amorphous Ga-Zn oxide (Ga:Zn = 5:1), O atom (bonded to 3 Ga at 1.85 to 1.89 Å) (the higher in coupling of 2 such), defect-free, quenched sample 7 / HSE06 on r²SCAN geometries (remark: such values missed their lab check; a learned potential made the glass) / ¹⁷O quadrupole coupling C_Q (eQV_zz/h): 5.88 MHz
amorphous InGaZnO_x (In/Ga/Zn molar ratio 2/1/2), O atom (bonded to 4 In at 2.16 to 2.21 Å), pristine structure from quench run 6 / r2SCAN meta-GGA (remark: such values missed their lab check; a learned potential made the glass) / ¹⁷O quadrupole coupling C_Q (eQV_zz/h): 2.08 MHz / EFG asymmetry parameter η: 0.40
4H-silicon carbide, antisite Si on the C sublattice adjacent to a vanadium dopant on a Si site, 4H polytype, charge 0, spin 1/2, on the quasi-cubic site of C and the quasi-cubic site of Si, about C1 symmetry, nucleus: Si with 3 Si at 2.18 to 2.19 Å and 1 V at 2.28 Å, part of the defect, 2.28 Å from the atom with the most spin / DD-PBE0 on HSE06 geometries (remark: the isotropic part lacks core polarization) / isotropic hyperfine interaction with the ²⁹Si nucleus: 40.5 MHz / ²⁹Si dipolar hyperfine coupling T (A∥ = a_iso + 2T): 0.49 MHz
amorphous InGaZnO_x (In/Ga/Zn molar ratio 1/2/1), O atom (bonded to 2 Ga and 1 Zn; to 2 Ga and 2 Zn without the defect; 3.15 Å from the defect) at an O vacancy (charge +2; the missing O was bonded to 2 Ga and 1 Zn; nearest metals Ga at 2.5 Å, Zn at 2.7 Å, Ga at 2.7 Å, Ga at 2.9 Å and Ga at 3.1 Å) / r2SCAN meta-GGA (remark: not checked against measurements; a learned potential made the glass; without the cell's charged background, about 0.2 eV higher per unit of positive charge; with the core hole its sign may differ) / initial-state O 1s binding energy relative to the average for oxygen in the defect-free film: 0.16 eV / defect-induced initial-state shift in the O 1s binding energy of the same atom: 0.00 eV
reactant-side complex (gas-phase protolysis, TaFI4 + HF → TaF2I3 + HI), multiplicity: singlet / ωB97M-V//ωB97X-D3(BJ) (remark: not checked against measurements) / 298 K enthalpy referenced to the isolated reactants: -25.1 kJ mol⁻¹
(101)-oriented alpha-cristobalite SiO2 with 4.9 Q3 Si-OH surface sites per nm², band of the torsion of OH bonded to Si (one mode per cell) at the reacting site after the step Hf-O-H* + ZnEt2 → Hf-O-ZnEt* + C2H6 (earlier: HfCl4 binds at O-H and loses Cl as HCl, then H2O replaces the grafted group's Cl with OH, releasing HCl (three times)), computational cell 1.6 nm² in area / rev-vdW-DF2 (remark: not checked against measurements; the product may have lower forms) / IIR per cell (E ⊥ surface): 85 km/mol
wurtzite-structure AlN with 6.25% cation-site occupancy by hafnium and 2.08% charge-compensating metal-site vacancies, (0001) film with εxx = εyy = -3% in the film plane, one Al44Hf3N48 SQS supercell, all dipoles reversed together via the layered hexagonal structure / DFT (PBEsol) (remark: not checked against measurements) / activation barrier for ferroelectric switching: 541.6 meV per formula unit / ΔE(reversed − initial), same dopant site occupancy: 3.4 meV per formula unit / spontaneous polarization Ps (half the switched charge along c): 142.3 μC/cm2
amorphous InGaZnO_x (In/Ga/Zn molar ratio 1/1/4), O atom (bonded to 1 In and 3 Zn at 1.97 to 2.26 Å), pristine structure from quench run 5 / HSE06 on r²SCAN geometries (remark: such values missed their lab check; a learned potential made the glass) / ¹⁷O quadrupole coupling C_Q (eQV_zz/h): 2.73 MHz